| Formula | Symmetry | System | Method | Remark | Result |
|---|---|---|---|---|---|
| adsorbed H$_{2}$O on Rh(111) with preadsorbed CH$_{2}$CHCH$_{2}$ at 3.0 per nm² | - | surface cell area 1.01 nm² | r2SCAN+rVV10//rev-vdW-DF2 | the same calculation in rev-vdW-DF2 missed its lab check on clean surfaces; the slab's lower magnetic state isn't used | adsorption energy (negative if bound) -0.41 eV |
| m-hafnium(IV) oxide | - | In$_\text{Hf}$-F$_\text{O}$ complex, charge -1, spin 1/2, on the O site with 3 Hf at a mean 2.08 Å, about C1 symmetry, nucleus: O with 2 Hf at 2.01 to 2.02 Å and 1 In at 2.29 Å, 2.29 Å from the atom with the most spin | r2SCAN on HSE06 geometries | this charge is never the stable one; in a test radical the isotropic part was over 25% off the all-electron value | isotropic ¹⁷O hyperfine coupling a -37.8 MHz; axial ¹⁷O hyperfine coupling b (A∥ = a + 2b) -4.49 MHz |
| the aqueous cleavage of the Si-C bond of Si(OH)3-CH3 (a cluster model of a low-k organosilicate) by HF2⁻ | - | 4 further explicit waters, etchant at 1 mol/L, associative path | ωB97M-V/SMD//B3LYP-D4 | this method missed its lab check | Gibbs energy barrier at 25 °C (largest rise from the reactants or any minimum reached first) 153.1 kJ/mol; log10 of the Eyring rate per bond in s⁻¹ (25 °C, 1 mol/L of etchant) -14.0; log10 of the second-order Eyring rate constant per bond in L mol⁻¹ s⁻¹ (25 °C, dilute limit) -14.0 |
| hafnium zirconate | Pc, no. 7 | La$_\text{Zr}$-C$_\text{O}$ complex, polar orthorhombic phase, Hf and Zr in alternate (001) planes, charge +1, at a 4-fold site of O, C1 symmetry, atom: the defect's C, with 2 O, 2 Hf, 1 Zr and 1 La as neighbours | DFT-r2SCAN | the structure may be metastable in r2SCAN | on-site force constant (stiffest axis, with all other atoms held) 27.0 eV/Å²; on-site force constant (middle axis, with all other atoms held) 19.5 eV/Å²; on-site force constant (softest axis, with all other atoms held) 11.8 eV/Å² |
| •Ge≡Ge3 defect near the SiO$_{2}$/Ge(001) interface | - | 1.1 Å into the Ge from interface 2, total charge 0, reaction: Ge• + HF → Ge-F + H | LC-ωPBE + transition-state theory with a kT/h prefactor | one path at one site in one model; a route with other bond changes is lower; not checked against measurements | log10 of the zero-point-corrected forward rate per second (at 125 °C) -13.2; log10 of the zero-point-corrected forward rate per second (at 400 °C) -2.3; log10 of the zero-point-corrected reverse rate per second (at 125 °C) 2.8; log10 of the zero-point-corrected reverse rate per second (at 400 °C) 7.2 |
| reconstructed β-Si$_{3}$N$_{4}$(0001) surface, free of adsorbates | - | one impact of a neutral 5 eV O atom, perpendicular incidence, aimed at a spot 0.1 Å from the uppermost Si, trajectory missing an Si 0.6 Å below the top by 0.10 Å and an N at the top by 1.66 Å, substrate temperature 0 K | r2SCAN molecular dynamics | not checked against measurements; one trajectory, not a mean | relaxed depth of the O that stays (below the host's highest atom, negative above it) -0.7 Å; number of the slab's bonds left broken (between the atoms that remain, after relaxing) 1; number of new bonds in the slab (between the atoms that remain, after relaxing) 0.00 |
| α-cristobalite SiO$_{2}$(101) with a surface NH$_{2}$ density of 4.9 nm⁻² | - | surface N atom (bonded to H and Si, and to Si of the adsorbate; donating an H bond to N; level with the adsorbate-free surface's top heavy atom) beside the adsorbed product of the step N-H* + Si2Cl6 → N-Si(SiCl3)Cl2* + HCl (SiCl3 = trichlorosilyl), at a coverage of 0.61/nm² | r2SCAN+rVV10 | one of several forms of this termination; the surface is metastable, as it has a lower form; the product may have lower forms | bond length N-H 1.03 Å; bond length N-Si 1.72 Å; bond length N-Si (to the adsorbate) 1.69 Å; hydrogen-bond length from H to its acceptor (donated to N) 2.26 Å |
| gas-phase dissociation MoCl5(thf)⁺ → MoCl5 + THF⁺ | - | thf: tetrahydrofuran | ωB97M-V//ωB97X-D3(BJ) | not checked against measurements; far from the other functionals | dissociation energy at 0 K 1.32 eV |
| In-Ga-Zn oxide (amorphous, 1:3:6 metal atomic ratio) | - | O atom (bonded to 1 Ga and 2 Zn; 3.12 Å from the defect) at an O vacancy holding one H (charge +1; as H on metal; the missing O was bonded to 1 Ga and 3 Zn; nearest metals Zn at 1.7 Å, Zn at 2.1 Å, Ga at 2.7 Å, Zn at 2.7 Å and Ga at 3.5 Å) | HSE06 on r2SCAN geometries | such values missed their lab check; a learned potential made the glass | quadrupole coupling C_Q of ¹⁷O 3.69 MHz |
| amorphous Ga-Zn oxide (Ga:Zn = 1:2) | - | Zn atom (bonded to 3 O and 1 H; to 4 O without the defect; 1.94 Å from the defect) at an O vacancy holding one H (charge -1; as H on metal; the missing O was bonded to 1 Ga and 3 Zn; nearest metals Ga at 1.8 Å, Zn at 2.1 Å, Zn at 2.2 Å, Zn at 2.8 Å and Zn at 3.2 Å) | DFT-r2SCAN | such values missed their lab check; a learned potential made the glass; metals trap two of the electrons, and in HSE06 such forms are almost never as stable as charge +1 | quadrupole coupling C_Q of ⁶⁷Zn 37.6 MHz; field-gradient asymmetry η 0.68 |
| borophosphosilicate glass with three B and two P to 14 Si (modelled as Si28B6P4O75) | - | reaction Si-O + CH3OH → Si-OCH3 + H-O of one molecule with one Si-O bond, at one 1.63 Å bond picked for a low transition state, with the attacked Si bonded to 4 O, and the leaving O to 1 P and 1 Si at an angle of 151° to the bond | r2SCAN+rVV10 | the glass is a bond-switching model | computed gap of the cell at Γ (before the molecule comes) 5.78 eV; computed gap of the cell at Γ (with the molecule beside it, before it reacts) 4.43 eV; computed gap of the cell at Γ (at the transition state) 5.14 eV; computed gap of the cell at Γ (in the product) 5.63 eV |
| a-GaZnO (Ga:Zn = 1:1) | - | O atom (bonded to 1 Ga and 3 Zn at 1.88 to 2.09 Å), defect-free, melt-quenched sample 6 | LAK on r2SCAN geometries | such values missed their lab check; a learned potential made the glass | quadrupole coupling C_Q of ¹⁷O -2.58 MHz |
| zirconium disilicide | Cmcm, no. 63 | point defect Nb$_\text{Si}$, energetically preferred site among the inequivalent ones | DFT-r2SCAN | not checked against measurements | solution energy (against bulk Nb and bulk Si) 1.34 eV |
| pre-reaction complex of the gas-phase protolysis Ru(NH$_{2}$)$_{2}$F$_{3}$ + NH$_{3}$ → Ru(NH$_{2}$)$_{3}$F$_{2}$ + HF | - | spin multiplicity 2 | ωB97X-D3(BJ) | - | Ru-F distance (bond that the reaction breaks) 1.89 Å; Ru-F Mayer bond order (bond that the reaction breaks) 0.70; H-N distance (bond that the reaction breaks) 1.02 Å; H-N Mayer bond order (bond that the reaction breaks) 0.96; Ru-N distance (bond that the reaction forms) 2.21 Å; Ru-N Mayer bond order (bond that the reaction forms) 0.44 |
| AlP (F-43m) with Se on 3.12% of the P sites (7.6×10²⁰ cm⁻³) | - | periodic array of neutral dopants, at the undoped r2SCAN lattice, no spin-orbit coupling | DFT-r2SCAN | not checked against measurements | Fermi level above the conduction band edge 0.333 eV |
| aqueous conversion of [Ba(C6H5O2)(H2O)8]⁺ (capped square antiprismatic, singlet, ligand bound by 1 phenolic O, protonated at phenolic O) to [Ba(C6H5O2)(H2O)7]⁺ (dodecahedral, singlet, ligand bound by 1 phenolic O, protonated at phenolic O) | - | balanced by liquid water; ligand, in any protonation state: catecholate | PBE0-D3(BJ)/SMD//B3LYP-D4 with no outer waters | not checked against measurements | standard Gibbs energy change at 25 °C -11.5 kJ/mol |